{"formula": "Hf3Ti3VN7", "sg": "#160", "xc": "r2SCAN meta-GGA", "formation energy [eV/atom]": -1.77}